Calculated properties

compound, system, method, remark, result
splitting of CH2C(O)CHCCCH* into co-products CH2C(O)CHCC* and CH* on the (100) face of rhodium, -, harmonic transition-state theory on rev-vdW-DF2, this method missed its lab check on barriers, "log10 k_fwd (s⁻¹) at 200 °C 4.7; log10 k_fwd (s⁻¹) at 300 °C 6.1; log10 k_fwd (s⁻¹) at 400 °C 7.1; log10 of the reverse rate constant in s⁻¹ at 300 °C, per site at unit coverages -0.3"
reaction Mo(PhEt)2* → Mo(cyclo[C(CHCH3)CHCHCHCHCH])(PhEt)* + H* on Mo(110) precovered with 0.6 PhEt per nm², "1.75 nm² cell, PhEt: ethylbenzene", harmonic transition-state theory on r2SCAN+rVV10//rev-vdW-DF2, "the same calculation in rev-vdW-DF2 missed its lab check on clean surfaces' barriers; may be too fast, as any rise to the separated fragments isn't counted", log10 k_fwd (s⁻¹) at 200 °C 10.5; log10 k_fwd (s⁻¹) at 300 °C 11.0; log10 k_fwd (s⁻¹) at 400 °C 11.4